{"formula": "MgPd5S", "sg": "P4/mmm, No. 123", "case": "(0 0 1)-oriented surface", "xc": "RPBE", "DFT (RPBE) adsorption energy for O* [eV]": 1.38, "ΔE_CO* (RPBE) [eV]": -1.21, "RPBE ΔΔE_ads (O − CO) [eV]": 2.585}